Relaxed structures from a DFT study of the step O-H* + O-Hf(OH)3* → (O)2Hf(OH)2* + H2O (earlier: HfCl4 binds at O-H and loses Cl as HCl, then H2O replaces the grafted group's Cl with OH, releasing HCl (three times)) on hydroxylated α-Al2O3(0001), with 15.3 bridging OH per nm²

They can include metastable forms, forms that only their symmetry keeps from distorting, and reference structures, such as a clean host or a free molecule. Many lattices were held, and may come from another functional. Learned potentials proposed many of the starting structures, and made any amorphous part.

A slab (49 Al, 23 H, 1 Hf and 87 O atoms), relaxed in r2SCAN+rVV10 with the first 35 atoms held:
160
Lattice="12.5758 0 0 -6.2879 10.891 0 0 0 20" pbc="T T F"
Al 0.001 0 4.75
Al 8.085 1.556 4.75
Al 3.594 3.112 4.75
Al -0.897 4.668 4.75
Al 7.187 6.224 4.75
Al 2.696 7.78 4.75
Al -1.796 9.335 4.75
O 11.002 0.59 4.887
O 1.299 1.069 4.887
O 3.871 1.453 4.887
O 6.511 2.146 4.887
O 9.383 2.625 4.887
O -0.621 3.009 4.887
O 2.019 3.702 4.887
O 4.892 4.181 4.887
O 7.464 4.565 4.887
O -2.472 5.258 4.887
O 0.401 5.737 4.887
O 2.972 6.121 4.887
O 5.612 6.814 4.887
O -4.091 7.293 4.887
O -1.519 7.677 4.887
O 1.121 8.369 4.887
O 3.994 8.848 4.887
O 6.565 9.233 4.887
O -3.37 9.925 4.887
O -0.498 10.404 4.887
O 2.074 10.788 4.887
Al 5.39 1.038 5.752
Al 0.899 2.594 5.752
Al 8.984 4.149 5.752
Al 4.492 5.705 5.752
Al 0.001 7.261 5.752
Al -4.49 8.817 5.752
Al 3.594 10.373 5.752
Al 2.695 0.517 6.029
Al 10.78 2.074 6.029
Al 6.291 3.631 6.03
Al 1.796 5.187 6.025
Al -2.695 6.743 6.028
Al 5.392 8.299 6.031
Al 0.899 9.856 6.029
O 4.276 0.069 7.031
O 6.789 0.561 7.029
O 9.6 0.932 7.028
O -0.214 1.617 7.028
O 2.297 2.112 7.022
O 5.109 2.49 7.03
O 7.869 3.179 7.032
O 10.38 3.67 7.025
O 0.615 4.043 7.021
O 3.38 4.735 7.027
O 5.89 5.225 7.03
O 8.701 5.599 7.03
O -1.12 6.294 7.02
O 1.399 6.787 7.023
O 4.208 7.154 7.03
O 6.972 7.844 7.031
O -3.093 8.339 7.028
O -0.286 8.714 7.03
O 2.479 9.403 7.032
O 4.991 9.891 7.03
O -4.773 10.264 7.028
Al 8.089 1.557 7.903
Al 3.595 3.107 7.889
Al -0.903 4.668 7.89
Al 7.192 6.223 7.902
Al 2.694 7.782 7.899
Al -1.802 9.34 7.905
Al -6.282 10.884 7.905
Al -0.015 7.279 8.344
Al 5.39 1.038 8.364
Al 0.896 2.576 8.352
Al 8.985 4.153 8.365
Al 4.495 5.707 8.353
Al -4.488 8.815 8.366
Al 3.596 10.373 8.361
O 8.367 0.125 9.213
O 11.19 0.474 9.216
O 1.118 0.953 9.211
O 3.866 1.676 9.214
O 6.697 2.037 9.221
O 9.202 2.522 9.218
O -0.618 3.225 9.199
O 2.214 3.595 9.182
O 4.698 4.081 9.225
O 7.463 4.789 9.217
O -2.281 5.142 9.222
O 0.199 5.64 9.163
O 2.959 6.336 9.207
O 5.8 6.702 9.21
O 8.306 7.183 9.223
O -1.522 7.899 9.217
O 1.303 8.258 9.219
O 3.805 8.733 9.216
O 6.567 9.451 9.216
O -3.182 9.812 9.221
O -0.677 10.298 9.214
Al 1.752 5.176 10.016
Al 10.789 2.07 10.145
Al 6.292 3.632 10.149
Al 5.393 8.294 10.145
Al 0.911 9.865 10.136
Al 2.701 0.512 10.171
Al -2.683 6.727 10.161
Al 3.576 3.118 10.448
Al 12.559 0.014 10.473
Al 8.072 1.586 10.473
Al -0.872 4.653 10.463
Al 7.164 6.244 10.465
Al 2.682 7.795 10.475
Al -1.801 9.344 10.468
O 9.609 1.106 11.321
O 2.43 2.027 11.31
O 5.105 2.673 11.314
O 0.675 4.306 11.316
O 6.023 5.121 11.35
O 8.69 5.771 11.345
O -1.268 6.204 11.313
O 4.213 7.294 11.289
O -0.249 8.884 11.326
O 5.132 9.773 11.346
O -4.769 10.438 11.333
O 6.951 0.449 11.361
H 4.805 0.605 11.424
O -0.411 1.54 11.366
H 0.343 2.156 11.385
O 7.662 3.104 11.38
O -2.006 3.547 11.367
H 8.409 3.727 11.417
O 3.165 4.691 11.373
H 3.927 5.311 11.387
O 1.536 6.664 11.375
H 0.622 7.022 11.351
O 6.761 7.761 11.378
O -2.932 8.217 11.363
H 7.505 8.388 11.404
O 2.282 9.316 11.376
H 3.047 9.919 11.402
O -2.214 10.858 11.377
H 7.363 0.169 12.184
H 9.779 1.386 12.221
H 5.248 2.865 12.24
H -1.6 3.293 12.202
H 6.382 4.848 12.198
H 8.771 6.092 12.245
H 4.372 7.348 12.232
H -2.567 8.016 12.228
H -0.123 9.215 12.217
H 5.481 9.487 12.194
H -4.601 10.723 12.233
H 2.498 2.022 12.275
H -1.242 6.086 12.277
Hf 1.613 4.98 12.973
O 2.172 3.271 13.842
O -0.181 5.487 13.759
O 2.74 6.303 13.95
H 2.701 7.257 13.853
H -0.25 5.872 14.635
H 2.53 3.15 14.722

A slab (49 Al, 23 H, 1 Hf and 87 O atoms), relaxed in rev-vdW-DF2 with the first 35 atoms held:
160
Lattice="12.5758 0 0 -6.2879 10.891 0 0 0 20" pbc="T T F"
Al 0.001 0 4.75
Al 8.085 1.556 4.75
Al 3.594 3.112 4.75
Al -0.897 4.668 4.75
Al 7.187 6.224 4.75
Al 2.696 7.78 4.75
Al -1.796 9.335 4.75
O 11.002 0.59 4.887
O 1.299 1.069 4.887
O 3.871 1.453 4.887
O 6.511 2.146 4.887
O 9.383 2.625 4.887
O -0.621 3.009 4.887
O 2.019 3.702 4.887
O 4.892 4.181 4.887
O 7.464 4.565 4.887
O -2.472 5.258 4.887
O 0.401 5.737 4.887
O 2.972 6.121 4.887
O 5.612 6.814 4.887
O -4.091 7.293 4.887
O -1.519 7.677 4.887
O 1.121 8.369 4.887
O 3.994 8.848 4.887
O 6.565 9.233 4.887
O -3.37 9.925 4.887
O -0.498 10.404 4.887
O 2.074 10.788 4.887
Al 5.39 1.038 5.752
Al 0.899 2.594 5.752
Al 8.984 4.149 5.752
Al 4.492 5.705 5.752
Al 0.001 7.261 5.752
Al -4.49 8.817 5.752
Al 3.594 10.373 5.752
Al 1.796 5.187 6.047
Al 2.695 0.517 6.052
Al 10.78 2.074 6.052
Al 6.291 3.631 6.052
Al -2.695 6.744 6.051
Al 5.392 8.298 6.054
Al 0.899 9.856 6.052
O 2.298 2.11 7.044
O 10.38 3.667 7.047
O 0.616 4.044 7.043
O 3.377 4.736 7.049
O -1.121 6.295 7.042
O 1.399 6.785 7.045
O -4.771 10.265 7.05
O 4.274 0.07 7.053
O 6.79 0.559 7.051
O 9.602 0.933 7.05
O -0.216 1.617 7.05
O 5.111 2.491 7.052
O 7.867 3.18 7.054
O 5.891 5.223 7.052
O 8.703 5.601 7.052
O 4.21 7.156 7.052
O 6.971 7.845 7.053
O -3.092 8.336 7.051
O -0.284 8.716 7.052
O 2.476 9.404 7.053
O 4.992 9.889 7.052
Al 8.089 1.556 7.934
Al 3.595 3.108 7.92
Al -0.903 4.668 7.92
Al 7.192 6.223 7.933
Al 2.694 7.782 7.93
Al -1.802 9.34 7.936
Al -6.282 10.884 7.937
Al 5.389 1.038 8.397
Al 0.895 2.577 8.385
Al 8.985 4.152 8.398
Al 4.495 5.707 8.385
Al -0.014 7.279 8.377
Al -4.487 8.815 8.399
Al 3.597 10.372 8.393
O -0.619 3.223 9.242
O 2.213 3.597 9.226
O 0.2 5.639 9.206
O 8.366 0.124 9.257
O 11.189 0.475 9.261
O 1.121 0.952 9.255
O 3.864 1.675 9.258
O 6.696 2.038 9.265
O 9.204 2.521 9.262
O 4.701 4.081 9.269
O 7.461 4.788 9.262
O -2.282 5.143 9.267
O 2.96 6.336 9.251
O 5.799 6.704 9.254
O 8.309 7.182 9.268
O -1.523 7.897 9.262
O 1.303 8.26 9.263
O 3.808 8.733 9.26
O 6.566 9.449 9.261
O -3.182 9.814 9.266
O -0.674 10.298 9.257
Al 1.753 5.178 10.075
Al 2.702 0.512 10.226
Al 10.79 2.07 10.198
Al 6.292 3.631 10.203
Al -2.682 6.726 10.215
Al 5.394 8.293 10.198
Al 0.913 9.865 10.189
Al 12.559 0.015 10.534
Al 8.072 1.587 10.534
Al 3.574 3.12 10.507
Al -0.873 4.652 10.52
Al 7.164 6.245 10.525
Al 2.681 7.795 10.536
Al -1.8 9.345 10.528
O 6.94 0.45 11.431
O 9.614 1.09 11.389
O -0.403 1.549 11.436
O 2.414 2.031 11.377
H 0.364 2.169 11.447
O 5.106 2.656 11.381
O -2.02 3.55 11.436
O 0.676 4.293 11.387
O 3.171 4.701 11.443
O 6.01 5.122 11.42
O 8.694 5.755 11.414
O -1.257 6.213 11.381
O 1.524 6.666 11.441
H 0.597 7.028 11.415
O 4.217 7.276 11.355
O 6.767 7.769 11.448
O -2.945 8.218 11.432
O -0.244 8.869 11.393
O 2.29 9.323 11.448
O 5.12 9.774 11.417
O -4.766 10.423 11.402
O -2.208 10.865 11.447
H 4.82 0.621 11.494
O 7.668 3.112 11.45
H 8.425 3.742 11.487
H 3.941 5.333 11.455
H 7.522 8.403 11.473
H 3.066 9.932 11.472
H 7.364 0.163 12.257
H 9.783 1.383 12.296
H 5.248 2.867 12.315
H -1.601 3.288 12.275
H 6.383 4.842 12.272
H 8.771 6.089 12.32
H 4.369 7.363 12.308
H -2.57 8.015 12.303
H -0.118 9.212 12.291
H 5.486 9.48 12.268
H -4.596 10.722 12.308
H 2.5 2.026 12.352
H -1.239 6.078 12.355
Hf 1.61 4.979 13.053
O -0.209 5.467 13.831
O 2.182 3.261 13.923
O 2.716 6.321 14.046
H 2.676 7.285 13.953
H -0.29 5.853 14.716
H 2.556 3.139 14.807

A slab (49 Al, 23 H, 1 Hf and 87 O atoms), relaxed in PBEsol with the first 35 atoms held:
160
Lattice="12.5758 0 0 -6.2879 10.891 0 0 0 20" pbc="T T F"
Al 0.001 0 4.75
Al 8.085 1.556 4.75
Al 3.594 3.112 4.75
Al -0.897 4.668 4.75
Al 7.187 6.224 4.75
Al 2.696 7.78 4.75
Al -1.796 9.335 4.75
O 11.002 0.59 4.887
O 1.299 1.069 4.887
O 3.871 1.453 4.887
O 6.511 2.146 4.887
O 9.383 2.625 4.887
O -0.621 3.009 4.887
O 2.019 3.702 4.887
O 4.892 4.181 4.887
O 7.464 4.565 4.887
O -2.472 5.258 4.887
O 0.401 5.737 4.887
O 2.972 6.121 4.887
O 5.612 6.814 4.887
O -4.091 7.293 4.887
O -1.519 7.677 4.887
O 1.121 8.369 4.887
O 3.994 8.848 4.887
O 6.565 9.233 4.887
O -3.37 9.925 4.887
O -0.498 10.404 4.887
O 2.074 10.788 4.887
Al 5.39 1.038 5.752
Al 0.899 2.594 5.752
Al 8.984 4.149 5.752
Al 4.492 5.705 5.752
Al 0.001 7.261 5.752
Al -4.49 8.817 5.752
Al 3.594 10.373 5.752
Al 2.694 0.517 6.044
Al 10.78 2.073 6.044
Al 6.291 3.631 6.044
Al 1.796 5.187 6.039
Al -2.695 6.744 6.042
Al 5.392 8.298 6.045
Al 0.899 9.856 6.043
O 4.274 0.072 7.044
O 6.788 0.559 7.04
O 9.603 0.932 7.04
O -0.215 1.617 7.04
O 2.297 2.11 7.035
O 5.111 2.49 7.043
O 7.868 3.18 7.044
O 10.378 3.668 7.037
O 0.617 4.043 7.032
O 3.378 4.737 7.038
O 5.89 5.223 7.041
O 8.704 5.6 7.042
O -1.121 6.295 7.032
O 1.398 6.785 7.035
O 4.21 7.155 7.042
O 6.971 7.845 7.043
O -3.093 8.336 7.041
O -0.284 8.715 7.041
O 2.477 9.404 7.043
O 4.991 9.888 7.042
O -4.77 10.264 7.04
Al 8.089 1.556 7.919
Al 3.594 3.108 7.905
Al -0.902 4.668 7.904
Al 7.193 6.223 7.918
Al 2.694 7.782 7.915
Al -1.802 9.34 7.921
Al -6.281 10.883 7.922
Al 5.387 1.039 8.381
Al 0.896 2.576 8.369
Al 8.985 4.152 8.381
Al 4.494 5.707 8.369
Al -0.016 7.279 8.361
Al -4.486 8.815 8.384
Al 3.596 10.371 8.377
O 8.368 0.126 9.234
O 11.19 0.472 9.24
O 1.12 0.952 9.236
O 3.862 1.677 9.24
O 6.697 2.037 9.245
O 9.202 2.521 9.24
O -0.62 3.225 9.217
O 2.214 3.598 9.204
O 4.698 4.082 9.248
O 7.463 4.79 9.239
O -2.281 5.143 9.249
O 0.197 5.638 9.184
O 2.959 6.338 9.23
O 5.8 6.701 9.235
O 8.308 7.183 9.249
O -1.521 7.898 9.243
O 1.304 8.259 9.242
O 3.806 8.731 9.24
O 6.566 9.45 9.24
O -3.182 9.812 9.248
O -0.676 10.299 9.235
Al 1.75 5.179 10.047
Al 2.701 0.513 10.207
Al 10.79 2.069 10.168
Al 6.292 3.633 10.173
Al -2.681 6.726 10.195
Al 5.393 8.291 10.169
Al 0.912 9.866 10.159
Al 12.556 0.013 10.507
Al 8.072 1.589 10.507
Al 3.574 3.121 10.482
Al -0.878 4.653 10.491
Al 7.164 6.245 10.499
Al 2.678 7.794 10.509
Al -1.801 9.346 10.501
O 5.109 2.655 11.346
O 0.673 4.293 11.349
O 4.214 7.267 11.324
O 6.955 0.443 11.409
O 9.614 1.091 11.358
O -0.404 1.549 11.402
O 2.415 2.034 11.352
H 0.372 2.162 11.392
O 7.667 3.115 11.418
O -2.013 3.54 11.406
H 8.425 3.75 11.443
O 3.167 4.705 11.412
O 6.021 5.116 11.394
H 3.926 5.355 11.415
O 8.692 5.757 11.385
O -1.257 6.207 11.361
O 1.522 6.663 11.41
H 0.59 7.02 11.38
O 6.764 7.771 11.418
O -2.932 8.212 11.411
H 7.518 8.41 11.432
O -0.243 8.876 11.365
O 2.292 9.325 11.417
O 5.123 9.765 11.389
H 3.075 9.93 11.428
O -4.768 10.421 11.373
O -2.211 10.866 11.415
H 4.811 0.632 11.455
H 7.439 0.121 12.19
H -1.555 3.257 12.218
H 6.444 4.802 12.211
H -2.493 7.976 12.244
H -0.121 9.269 12.243
H 5.529 9.444 12.212
H 9.782 1.421 12.253
H 2.459 2.087 12.333
H 5.255 2.887 12.274
H -1.18 6.052 12.338
H 8.773 6.126 12.277
H 4.368 7.371 12.275
H -4.592 10.744 12.27
Hf 1.606 4.977 13.002
O -0.216 5.474 13.748
O 2.158 3.248 13.847
H 2.648 7.275 13.899
O 2.679 6.312 14.011
H -0.284 5.914 14.609
H 2.571 3.116 14.712

A slab (49 Al, 21 H, 1 Hf and 86 O atoms), relaxed in r2SCAN+rVV10 with the first 35 atoms held:
157
Lattice="12.5758 0 0 -6.2879 10.891 0 0 0 20" pbc="T T F"
Al 0.001 0 4.75
Al 8.085 1.556 4.75
Al 3.594 3.112 4.75
Al -0.897 4.668 4.75
Al 7.187 6.224 4.75
Al 2.696 7.78 4.75
Al -1.796 9.335 4.75
O 11.002 0.59 4.887
O 1.299 1.069 4.887
O 3.871 1.453 4.887
O 6.511 2.146 4.887
O 9.383 2.625 4.887
O -0.621 3.009 4.887
O 2.019 3.702 4.887
O 4.892 4.181 4.887
O 7.464 4.565 4.887
O -2.472 5.258 4.887
O 0.401 5.737 4.887
O 2.972 6.121 4.887
O 5.612 6.814 4.887
O -4.091 7.293 4.887
O -1.519 7.677 4.887
O 1.121 8.369 4.887
O 3.994 8.848 4.887
O 6.565 9.233 4.887
O -3.37 9.925 4.887
O -0.498 10.404 4.887
O 2.074 10.788 4.887
Al 5.39 1.038 5.752
Al 0.899 2.594 5.752
Al 8.984 4.149 5.752
Al 4.492 5.705 5.752
Al 0.001 7.261 5.752
Al -4.49 8.817 5.752
Al 3.594 10.373 5.752
Al 2.695 0.518 6.028
Al 10.779 2.074 6.029
Al 6.291 3.63 6.029
Al 1.797 5.189 6.027
Al -2.694 6.743 6.029
Al 5.39 8.299 6.03
Al 0.9 9.855 6.03
O 4.276 0.068 7.03
O 6.788 0.56 7.029
O 9.599 0.933 7.028
O -0.215 1.621 7.03
O 2.296 2.114 7.024
O 5.109 2.488 7.027
O 7.869 3.178 7.031
O 10.379 3.669 7.026
O 0.615 4.045 7.029
O 3.378 4.733 7.028
O 5.89 5.225 7.027
O 8.701 5.599 7.029
O -1.115 6.291 7.028
O 1.4 6.785 7.029
O 4.208 7.155 7.029
O 6.971 7.846 7.028
O -3.093 8.339 7.026
O -0.284 8.713 7.028
O 2.479 9.403 7.03
O 4.991 9.893 7.028
O -4.774 10.267 7.027
Al 8.089 1.555 7.904
Al 3.598 3.107 7.889
Al -0.906 4.665 7.899
Al 7.19 6.223 7.9
Al 2.699 7.786 7.912
Al -1.799 9.336 7.901
Al 6.288 10.887 7.903
Al -0.004 7.277 8.35
Al 5.393 1.035 8.36
Al 0.89 2.585 8.353
Al 8.98 4.149 8.363
Al 4.499 5.707 8.352
Al -4.495 8.817 8.358
Al 3.592 10.372 8.364
O 8.361 0.124 9.212
O 11.188 0.481 9.216
O 1.115 0.964 9.213
O 3.868 1.674 9.208
O 6.693 2.035 9.218
O 9.198 2.522 9.217
O -0.621 3.233 9.207
O 2.206 3.586 9.202
O 4.7 4.076 9.217
O 7.46 4.789 9.213
O -2.281 5.14 9.218
O 0.208 5.64 9.2
O 2.973 6.34 9.204
O 5.801 6.703 9.207
O 8.299 7.185 9.209
O -1.525 7.899 9.208
O 1.308 8.254 9.216
O 3.804 8.739 9.218
O 6.564 9.458 9.21
O -3.186 9.813 9.213
O -0.683 10.295 9.214
Al 1.785 5.193 10.027
Al 2.696 0.512 10.138
Al 10.782 2.078 10.144
Al 6.291 3.629 10.146
Al -2.698 6.733 10.129
Al 5.391 8.3 10.137
Al 0.907 9.85 10.137
Al 3.577 3.112 10.45
Al 12.554 0.023 10.472
Al 8.063 1.577 10.474
Al -0.883 4.674 10.479
Al 7.161 6.244 10.467
Al 2.666 7.783 10.509
Al -1.816 9.354 10.468
O 6.932 0.44 11.349
O 9.606 1.11 11.318
O 5.105 2.666 11.321
O 6.025 5.117 11.346
O 8.704 5.766 11.314
H -0.599 6.897 11.326
O 4.238 7.315 11.298
O -2.949 8.223 11.343
O -0.273 8.861 11.306
O -4.767 10.44 11.315
H 4.828 0.593 11.402
O -0.419 1.547 11.372
O 2.45 2.006 11.358
H 0.331 2.166 11.406
O 7.658 3.099 11.375
O -2.021 3.566 11.368
H 8.408 3.718 11.407
O 0.65 4.249 11.36
O 3.169 4.654 11.36
H 3.93 5.269 11.391
O -1.309 6.228 11.357
O 1.616 6.66 11.425
O 6.769 7.767 11.369
H 7.523 8.382 11.39
O 2.271 9.325 11.376
O 5.139 9.782 11.35
H 3.029 9.935 11.398
O -2.219 10.874 11.372
H 7.303 0.162 12.191
H 9.771 1.362 12.227
H 2.848 1.729 12.188
H 5.239 2.927 12.234
H -1.622 3.288 12.198
H 6.368 4.855 12.204
H 8.845 6.032 12.223
H 4.413 7.49 12.222
H -2.593 7.97 12.198
H -0.081 9.062 12.223
H 5.506 9.498 12.191
H -4.604 10.694 12.223
Hf 1.475 5.292 12.813
H -0.867 5.989 13.462
O -0.06 5.771 13.946
O 2.867 4.757 14.145
H 2.777 4.785 15.099

A slab (49 Al, 21 H, 1 Hf and 86 O atoms), relaxed in rev-vdW-DF2 with the first 35 atoms held:
157
Lattice="12.5758 0 0 -6.2879 10.891 0 0 0 20" pbc="T T F"
Al 0.001 0 4.75
Al 8.085 1.556 4.75
Al 3.594 3.112 4.75
Al -0.897 4.668 4.75
Al 7.187 6.224 4.75
Al 2.696 7.78 4.75
Al -1.796 9.335 4.75
O 11.002 0.59 4.887
O 1.299 1.069 4.887
O 3.871 1.453 4.887
O 6.511 2.146 4.887
O 9.383 2.625 4.887
O -0.621 3.009 4.887
O 2.019 3.702 4.887
O 4.892 4.181 4.887
O 7.464 4.565 4.887
O -2.472 5.258 4.887
O 0.401 5.737 4.887
O 2.972 6.121 4.887
O 5.612 6.814 4.887
O -4.091 7.293 4.887
O -1.519 7.677 4.887
O 1.121 8.369 4.887
O 3.994 8.848 4.887
O 6.565 9.233 4.887
O -3.37 9.925 4.887
O -0.498 10.404 4.887
O 2.074 10.788 4.887
Al 5.39 1.038 5.752
Al 0.899 2.594 5.752
Al 8.984 4.149 5.752
Al 4.492 5.705 5.752
Al 0.001 7.261 5.752
Al -4.49 8.817 5.752
Al 3.594 10.373 5.752
Al 1.796 5.189 6.05
Al 2.695 0.518 6.05
Al 10.779 2.074 6.052
Al 6.291 3.63 6.051
Al -2.694 6.743 6.051
Al 5.39 8.299 6.053
Al 0.9 9.855 6.052
O 9.601 0.934 7.05
O 2.297 2.111 7.046
O 5.111 2.489 7.048
O 10.38 3.667 7.047
O 5.891 5.223 7.049
O 6.969 7.847 7.05
O -3.093 8.336 7.047
O -0.282 8.715 7.049
O 4.991 9.891 7.05
O -4.773 10.269 7.049
O 4.274 0.068 7.051
O 6.788 0.557 7.05
O -0.217 1.622 7.051
O 7.866 3.179 7.053
O 0.616 4.047 7.051
O 3.375 4.734 7.05
O 8.703 5.6 7.05
O -1.117 6.291 7.05
O 1.4 6.782 7.051
O 4.21 7.156 7.051
O 2.477 9.404 7.052
Al 8.088 1.555 7.935
Al 3.597 3.107 7.92
Al -0.906 4.665 7.93
Al 7.19 6.223 7.931
Al 2.699 7.786 7.943
Al -1.799 9.336 7.931
Al 6.288 10.887 7.934
Al 5.392 1.035 8.392
Al 0.89 2.585 8.385
Al 8.98 4.149 8.395
Al 4.499 5.707 8.384
Al -0.004 7.276 8.382
Al -4.495 8.818 8.39
Al 3.592 10.372 8.396
O 2.205 3.587 9.246
O 0.211 5.64 9.246
O 2.973 6.34 9.249
O 8.359 0.123 9.255
O 11.187 0.483 9.26
O 1.117 0.963 9.257
O 3.867 1.673 9.251
O 6.692 2.037 9.262
O 9.199 2.521 9.261
O -0.622 3.232 9.251
O 4.702 4.075 9.26
O 7.458 4.788 9.257
O -2.282 5.141 9.262
O 5.8 6.705 9.251
O 8.301 7.185 9.253
O -1.526 7.898 9.251
O 1.308 8.255 9.26
O 3.805 8.739 9.263
O 6.563 9.457 9.254
O -3.186 9.815 9.256
O -0.681 10.294 9.257
Al 1.788 5.193 10.086
Al 2.696 0.512 10.192
Al 10.782 2.079 10.197
Al 6.292 3.629 10.199
Al -2.698 6.732 10.181
Al 5.391 8.3 10.19
Al 0.908 9.849 10.189
Al 12.553 0.024 10.532
Al 8.061 1.577 10.534
Al 3.577 3.112 10.509
Al -0.884 4.675 10.539
Al 7.16 6.245 10.527
Al -1.816 9.355 10.527
Al 2.666 7.784 10.57
O 6.918 0.441 11.417
O 9.609 1.095 11.384
O -0.412 1.555 11.443
O 2.437 2.008 11.426
O 5.108 2.65 11.387
O 7.664 3.106 11.446
O -2.033 3.568 11.437
O 0.653 4.234 11.43
O 3.177 4.662 11.425
O 6.011 5.119 11.414
O 8.706 5.75 11.381
O -1.303 6.237 11.425
H -0.586 6.918 11.389
O 4.241 7.298 11.364
O 6.774 7.775 11.44
O -2.963 8.225 11.411
O -0.27 8.842 11.371
O 2.277 9.333 11.446
O 5.125 9.783 11.42
O -4.764 10.424 11.382
O -2.212 10.881 11.441
H 4.845 0.606 11.471
H 0.349 2.18 11.476
H 8.423 3.734 11.476
H 3.948 5.288 11.455
O 1.604 6.663 11.497
H 7.539 8.396 11.46
H 3.045 9.95 11.468
H 7.301 0.156 12.263
H 9.773 1.359 12.301
H 2.845 1.725 12.262
H 5.241 2.923 12.308
H -1.623 3.282 12.272
H 6.364 4.851 12.278
H 8.846 6.029 12.297
H 4.415 7.492 12.297
H -2.597 7.967 12.272
H -0.078 9.058 12.295
H 5.507 9.493 12.265
H -4.601 10.691 12.298
Hf 1.472 5.288 12.892
H -0.883 5.996 13.521
O -0.076 5.769 14.021
O 2.874 4.743 14.227
H 2.788 4.766 15.192

A slab (49 Al, 21 H, 1 Hf and 86 O atoms), relaxed in PBEsol with the first 35 atoms held:
157
Lattice="12.5758 0 0 -6.2879 10.891 0 0 0 20" pbc="T T F"
Al 0.001 0 4.75
Al 8.085 1.556 4.75
Al 3.594 3.112 4.75
Al -0.897 4.668 4.75
Al 7.187 6.224 4.75
Al 2.696 7.78 4.75
Al -1.796 9.335 4.75
O 11.002 0.59 4.887
O 1.299 1.069 4.887
O 3.871 1.453 4.887
O 6.511 2.146 4.887
O 9.383 2.625 4.887
O -0.621 3.009 4.887
O 2.019 3.702 4.887
O 4.892 4.181 4.887
O 7.464 4.565 4.887
O -2.472 5.258 4.887
O 0.401 5.737 4.887
O 2.972 6.121 4.887
O 5.612 6.814 4.887
O -4.091 7.293 4.887
O -1.519 7.677 4.887
O 1.121 8.369 4.887
O 3.994 8.848 4.887
O 6.565 9.233 4.887
O -3.37 9.925 4.887
O -0.498 10.404 4.887
O 2.074 10.788 4.887
Al 5.39 1.038 5.752
Al 0.899 2.594 5.752
Al 8.984 4.149 5.752
Al 4.492 5.705 5.752
Al 0.001 7.261 5.752
Al -4.49 8.817 5.752
Al 3.594 10.373 5.752
Al 2.695 0.518 6.042
Al 10.779 2.074 6.044
Al 6.291 3.63 6.043
Al 1.797 5.189 6.042
Al -2.694 6.743 6.043
Al 5.39 8.299 6.045
Al 0.9 9.855 6.043
O 4.274 0.069 7.042
O 6.787 0.557 7.04
O 9.602 0.933 7.04
O -0.217 1.622 7.041
O 2.295 2.112 7.037
O 5.111 2.489 7.039
O 7.867 3.179 7.043
O 10.378 3.667 7.038
O 0.617 4.046 7.041
O 3.376 4.735 7.041
O 5.889 5.223 7.039
O 8.704 5.599 7.041
O -1.116 6.292 7.041
O 1.399 6.782 7.041
O 4.21 7.155 7.041
O 6.97 7.847 7.04
O -3.094 8.336 7.038
O -0.282 8.713 7.039
O 2.478 9.405 7.042
O 4.99 9.891 7.04
O -4.772 10.268 7.039
Al 8.089 1.554 7.92
Al 3.598 3.107 7.906
Al -0.905 4.664 7.916
Al 7.19 6.222 7.916
Al 2.698 7.785 7.928
Al -1.799 9.335 7.916
Al 6.289 10.887 7.919
Al 5.392 1.034 8.376
Al 0.89 2.586 8.37
Al 8.98 4.149 8.379
Al 4.498 5.706 8.369
Al -0.004 7.274 8.368
Al -4.495 8.817 8.374
Al 3.592 10.372 8.38
O 8.361 0.124 9.234
O 11.188 0.481 9.241
O 1.115 0.963 9.236
O 3.867 1.674 9.229
O 6.693 2.035 9.242
O 9.198 2.521 9.241
O -0.622 3.233 9.228
O 2.207 3.586 9.229
O 4.7 4.075 9.241
O 7.46 4.789 9.235
O -2.281 5.14 9.245
O 0.209 5.639 9.228
O 2.973 6.341 9.23
O 5.801 6.703 9.231
O 8.298 7.184 9.232
O -1.525 7.898 9.231
O 1.309 8.255 9.239
O 3.804 8.739 9.242
O 6.564 9.459 9.233
O -3.185 9.813 9.236
O -0.683 10.293 9.237
Al 1.788 5.193 10.067
Al 2.695 0.511 10.164
Al 10.782 2.079 10.17
Al 6.291 3.629 10.171
Al -2.701 6.733 10.154
Al 5.391 8.299 10.162
Al 0.907 9.849 10.16
Al 12.551 0.023 10.507
Al 8.061 1.577 10.508
Al 3.576 3.112 10.485
Al -0.884 4.675 10.514
Al 7.159 6.245 10.5
Al 2.667 7.785 10.543
Al -1.818 9.354 10.501
H -0.589 6.928 11.348
O 4.243 7.295 11.331
O -0.271 8.839 11.339
O 6.925 0.434 11.392
H 4.847 0.608 11.429
O 9.608 1.094 11.355
O -0.413 1.556 11.411
O 2.444 2 11.4
H 0.351 2.183 11.431
O 5.11 2.647 11.356
O 7.663 3.108 11.414
O -2.026 3.562 11.411
H 8.423 3.739 11.433
O 0.653 4.231 11.4
O 3.175 4.659 11.406
O 6.018 5.112 11.389
H 3.942 5.295 11.425
O 8.705 5.75 11.351
O -1.305 6.241 11.401
O 6.774 7.777 11.409
O -2.96 8.219 11.384
H 7.541 8.4 11.417
O 2.275 9.335 11.415
O 5.132 9.776 11.394
H 3.046 9.954 11.427
O -4.764 10.423 11.351
O -2.213 10.882 11.41
O 1.608 6.661 11.464
H 7.351 0.119 12.207
H 2.892 1.688 12.206
H -1.578 3.253 12.218
H 6.419 4.815 12.223
H -2.555 7.938 12.221
H 5.555 9.456 12.209
H 9.773 1.388 12.262
H 5.246 2.943 12.269
H 8.843 6.057 12.259
H 4.42 7.505 12.259
H -0.074 9.074 12.257
H -4.6 10.715 12.259
Hf 1.462 5.293 12.855
H -0.877 5.985 13.356
O -0.109 5.773 13.93
O 2.826 4.776 14.217
H 2.716 4.801 15.179
